First-principles data

At the PBEsol level, Nb4CN3 (Pm-3m) shows a computed band gap of 0.00 eV. According to rVV10, ordered Mg0.5Hg0.5Se (R3m) (remark: doubtful: it includes the strain energy of another functional's geometry) has an E_form of -0.67 eV per atom. According to PBE, the (10-10) surface of CoAl2 (P-3m1) (4.8 Å film) has a work function Φ of 4.15 eV. At the TPSS level, a neutral Al vacancy in Ga3AlP3As (R3m) (32-atom cell) (remark: doubtful: the moment doesn't fit the electron count, so bands are partly filled on this k-mesh) shows a net spin magnetic moment per cell of 1.518 μB and a maximum local spin moment of 0.207 μB. At the r²SCAN+rVV10 level, CoC2N2S2 (C2/m) shows an E_form of 0.06 eV per atom. Experiment gives it a formation enthalpy of 101 kJ/mol (298 K). According to MACE-MPA-0 (machine-learned potential), FePtPdNi (Pmmm) has a bulk modulus of 193 GPa. According to vdW-DF-cx, an isolated sheet of Ge2BiSb3Te8 (Pm) (layer count 1) (remark: doubtful) has an ionization energy of 4.63 eV. According to r²SCAN, a film, in (010) orientation, of LaNiC2 (lanthanum nickel carbide) (with a thickness of about 9 Å, orientation given in the ordered crystal's own axes) has an electronic density of states near the Fermi level (within about 0.2 eV) of 0.457 states/eV per atom.